Within PET-MAD-S 1.6 (machine-learned potential), KLiHgF6 (space group No. 149) is found to have a volume of 16 A^3/atom.